First-principles data

| formula | space group | theory | valence-band separation E$_{v1}$ − E$_{v2}$ [eV] |
|---|---|---|---|
| Br$_6$Pb$_5$S$_2$ | C2/m | r2SCAN+rVV10 | 0.29 |
| Br$_{10}$Mo$_3$Se$_7$Te$_2$ | P$\bar{1}$ | r2SCAN+rVV10 | 0.00 |
| C13H15ClO7 | P1 | r2SCAN+rVV10 | 1.06 |
| La3Bi13Ti12O48 | P1 | r2SCAN | 0.02 |
| GaSnO(BO3) | Pnma | r2SCAN | 0.23 |
| Cu$_2$SSe$_2$Zr | C2/m | r2SCAN | 0.05 |
| C9H12F9OP | R3c | r2SCAN+rVV10 | 0.00 |
| F$_4$KSm | Pnma | r2SCAN | 0.00 |
| (C$_6$H$_{10}$N$_2$)(ClO$_4$)$_2$ | P$\bar{1}$ | r2SCAN+rVV10 | 0.11 |
| CsLu(BH4)4 | I41/a | r2SCAN | 0.00 |
| IrLaSi | P4/nmm | r2SCAN | 0.59 |
| CeP$_2$Se$_6$ | P4$_2$/m | r2SCAN+rVV10 | 0.00 |
| C$_2$Rb$_2$ | Pnma | r2SCAN | 0.00 |
| CsPbInCl6 | P312 | r2SCAN+rVV10 | 0.71 |
| C$_9$H$_{14}$O$_5$ | P2$_1$ | r2SCAN+rVV10 | 0.00 |
| C$_5$H$_{13}$ClN$_2$O$_2$S | P2$_1$/m | r2SCAN+rVV10 | 0.00 |
| RbCdBr2F | P21/m | r2SCAN+rVV10 | 0.10 |
| BiScS3 | R3c | r2SCAN | 0.22 |
| F$_6$PtSr | P$\bar{3}$1c | r2SCAN | 0.00 |
| GeAt2 | P-3m1 | r2SCAN+rVV10 | 0.69 |
| olivine-type Cd2GeO4 | Pnma | r2SCAN | 0.00 |
| alpha-AlCaF$_5$ | - | r2SCAN | 0.00 |
| KSnF5 | C2/c | r2SCAN | 0.00 |
| SrZnZr2N4 | Cmcm | r2SCAN | 0.00 |
| KInP2O7 | P21/c | r2SCAN | 0.00 |
| YInTe2 | Amm2 | r2SCAN+rVV10 | 1.60 |
| F$_6$Na$_3$NbO | P2$_1$2$_1$2$_1$ | r2SCAN | 0.00 |
| Cs$_3$InO$_3$ | P2$_1$/c | r2SCAN+rVV10 | 0.00 |
| rhombohedral ordered Rb0.5Li0.5BCl4 | R-3 | r2SCAN | 0.00 |
| C$_{10}$H$_4$Cl$_5$NO$_2$S | P$\bar{1}$ | r2SCAN+rVV10 | 0.01 |
| F$_4$H$_3$K | R$\bar{3}$c | r2SCAN | 0.00 |
| F$_2$HTl | I4/mcm | r2SCAN | 0.07 |